DFT results

| Crystal | Space group | Case | Theory | Remark | Result |
|---|---|---|---|---|---|
| F-decorated N dangling bond with two Si neighbours near the interface of Si<sub>3</sub>N<sub>4</sub> on the polar surfaces of GaN | - | 5.4 Å inside the a-Si<sub>3</sub>N<sub>4</sub> layer, measured from interface 1 with the Ga-face (0001) of GaN | r2SCAN meta-GGA | one site in one model; the site was built around H, so may be tight; a lower structure may be missing; the passivant doesn't stay bonded at the defect; the defect moves or rebonds away from this site; not checked against measurements | binding energy (positive if bound) relative to interstitial F 4.7 Å into the amorphous Si3N4 (Fermi level at the VBM of GaN) -0.77 eV; binding energy (positive if bound) relative to interstitial F 4.7 Å into the amorphous Si3N4 (Fermi level at mid-gap of GaN) 0.05 eV; binding energy (positive if bound) relative to interstitial F 4.7 Å into the amorphous Si3N4 (Fermi level at the CBM of GaN) -0.78 eV |
| heavily La-doped ZnO (P6₃mc) at a doping level of 5.9×10²⁰ cm⁻³ (1.39% of Zn replaced) | - | periodic neutral impurities, r2SCAN lattice of the undoped host, spin-orbit coupling neglected | LAK on r2SCAN geometries | not checked against measurements | Fermi level above the conduction band edge (undoped host with as many electrons in jellium) 0.836 eV |
| nitrogen-doped polar orthorhombic ZrO<sub>2</sub> (space group Pca2_1), N on 3.12% of anion sites, compensating V_O on 1.56% of O sites | - | (001) film at -2% biaxial strain (Zr<sub>32</sub>O<sub>61</sub>N<sub>2</sub> cell), uniform switching through the Pbcm phase, oxygen moving across the cation layers | r2SCAN meta-GGA | not checked against measurements | switching barrier 136.8 meV per formula unit; energy of the reversed state relative to the start, with the dopants left in place 19.3 meV per formula unit; spontaneous polarization (half the charge switched along c) 65.7 μC/cm² |
| a-Ga<sub>2</sub>O<sub>3</sub> | - | reaction Ga-O + H2S → Ga-SH + H-O of one molecule with one Ga-O bond, TS, one representative scissile bond (originally 2.01 Å), attacked Ga centre bound to 6 O, leaving-group O bound to 3 Ga at 107° and 131° to the scissile bond | r2SCAN+rVV10 | a learned potential made the glass; other bonds change too | imaginary wavenumber with the rest of the glass held still 411 cm-1; distance from the attacked Ga to the leaving O 3.71 Å; distance from the attacked Ga to the molecule's S 2.58 Å; distance from the molecule's S to the transferred H 1.38 Å; distance from the leaving O to the transferred H 1.66 Å |
| GaN (gallium nitride) | - | nitrogen–phosphorus complex (N<sub>i</sub>–P<sub>N</sub>), charge 0, spin 1/2, about Cs symmetry, nucleus: Ga with 4 N at 1.93 to 1.96 Å, 5.07 Å from the atom with the most spin, mean of 2 alike | HSE06 hybrid DFT | - | quadrupole coupling eQVzz/h of ⁶⁹Ga -5.66 MHz; field-gradient asymmetry η 0.58; net spin on the atom (in its Voronoi cell) 0.004 electrons; net s spin on the atom (in its PAW sphere) 0.001 electrons; net p spin on the atom (in its PAW sphere) 0.003 electrons |
| a-InGaO (In:Ga = 2:1) | - | Ga atom (bonded to 4 O; to 5 O without the defect; 2.47 Å from the defect) at interstitial H (charge -1; as H on metal; nearest metals In at 1.8 Å, Ga at 2.5 Å, Ga at 2.8 Å, Ga at 2.9 Å and Ga at 3.0 Å) | r2SCAN meta-GGA | not checked against measurements; a learned potential made the glass; usually not the lowest form at this charge; includes a lasting rearrangement of the glass; without the cell's charged background, about 0.2 eV higher per unit of positive charge; with the core hole its sign may differ | initial-state Ga 1s binding-energy shift (relative to its element's mean in the defect-free film) 0.19 eV; initial-state Ga 1s binding-energy shift (relative to the same atom without the defect) 0.14 eV |
| individual silver atom adsorbed on the (110) surface of copper under an equibiaxial compressive strain of 3% | - | - | r2SCAN+rVV10 | - | distance to the nearest Cu atom (at the easiest hop's saddle) 2.45 Å; height above the clean surface's outermost atom (at the easiest hop's saddle) 1.46 Å; Bader charge (at the easiest hop's saddle) -0.03 e; magnitude of its Hirshfeld spin moment (at the easiest hop's saddle) 0.00 μB |
| polar orthorhombic hafnium oxide | Pca2<sub>1</sub>, No. 29 | fluorine–aluminum complex (F<sub>O</sub>–Al<sub>Hf</sub>), charge -1, spin 1/2, on the O site with 3 Hf at a mean 2.10 Å, about C1 symmetry, nucleus: Hf with 7 O at 2.04 to 2.27 Å, 5.94 Å from the atom with the most spin | PBEsol on HSE06 geometries | this charge is never the stable one; the electron may be partly the host's own | net spin on the atom (in its Voronoi cell) 0.004 electrons |
| aqueous-phase scission of the Si-C linkage by NH<sub>2</sub>O⁻ in the Si(OH)<sub>2</sub>F-CH<sub>3</sub> cluster representing an organosilicate low-κ dielectric | - | 3 additional explicit water molecules, 1 M etchant, associative pathway, not the lowest path found | ωB97M-V/SMD//B3LYP-D4 | this method missed its lab check | Gibbs energy barrier at 25 °C (largest rise from the reactants or any minimum reached first) 152.7 kJ/mol |
| a-InZnO (In:Zn = 2:1) | - | In atom (bonded to 5 O; to 6 O without the defect; 2.08 Å from the defect) at an O vacancy with one H 2.7 Å away (charge -1; as H on metal; the missing O was bonded to 3 In and 1 Zn; the metals nearest to the vacant site are In at 1.5 Å, In at 2.1 Å, Zn at 2.2 Å, In at 2.4 Å and In at 3.7 Å) | LAK on r2SCAN geometries | such values missed their lab check, which had only other elements; a learned potential made the glass; it may ionize in a larger cell; metals trap two of the electrons, and in HSE06 such forms are almost never as stable as charge +1 | quadrupole coupling C_Q of ¹¹⁵In 148 MHz |
| near-interface As dangling bond back-bonded to one Al, one Ga and one In in Al<sub>2</sub>O<sub>3</sub>/As-terminated In<sub>0.5</sub>Ga<sub>0.5</sub>As(001) | - | 1.1 Å into the In0.5Ga0.5As from interface 1, the upper As-terminated (001) face of In0.5Ga0.5As against Al2O3, total charge 0, reaction: As-H + H′2 → As-H′ + HH′ | r2SCAN meta-GGA | one path at one site in one model; an end point may not be fully relaxed; more than one step, with one saddle converged; not checked against measurements | energy of the transition state relative to the neutral passivated site alone and H2 in the gas 1.24 eV |
| gas-phase dissociation Zr(GeH3)(NMe2)3 → Zr(NMe2)3 + GeH3 | - | - | ωB97M-V//ωB97X-D3(BJ) | not checked against measurements | bond dissociation energy at 0 K 2.92 eV |
| a-LaAlO<sub>3</sub> | - | reaction Al-O + NH3 → Al-NH2 + H-O of one molecule with one Al-O bond, one scissile bond (1.78 Å, chosen for a low TS), attacked Al center bound to 4 O, leaving-group O to 2 Al and 2 La at 99°, 109° and 136° to the scissile bond | r2SCAN+rVV10 | this method missed its lab check on reaction energies; a learned potential made the glass; other bonds change too; the search is unsure in glasses with a metal; includes a lasting rearrangement of the glass | reaction energy (from the free gas and the empty glass, negative if favourable) 0.28 eV |
| EtSH adsorbed on hydroxylated MgO(111), with 13.1 bridging OH per nm² | - | adsorbed as the whole molecule, 1.09 per square nanometre | ωB97M-V//r2SCAN+rVV10 | not checked against measurements | adsorption energy (negative if bound) -0.44 eV |
| zinc-blende SiGe | - | cadmium incorporated on the silicon sublattice (Cd<sub>Si</sub>), an ordered alloy, charge -1, spin 1/2, about Cs symmetry, nucleus: Ge with 3 Si at 2.37 to 2.38 Å and 1 Cd at 2.63 Å, with the most spin | DD-PBE0 on HSE06 geometries | sensitive to the k-mesh; the isotropic part lacks core polarization | isotropic ⁷³Ge hyperfine coupling a -25.8 MHz; axial ⁷³Ge hyperfine coupling b (A∥ = a + 2b) -13.7 MHz |
| clean (111) surface of aluminum | - | C atom (in C5H5Co; bonded to H, 2 C and Co; one of 5 alike) of the adsorbed product of the step CoCp2 → Co(C5H5)* + C5H5*, coverage = 0.91/nm2 | r2SCAN+rVV10 | the product may have lower forms | bond length C-H 1.08 Å; shortest bond length C-C 1.42 Å; longest bond length C-C 1.43 Å; bond length C-Co 2.08 Å; height above the adsorbate-free surface's top heavy atom 3.1 Å |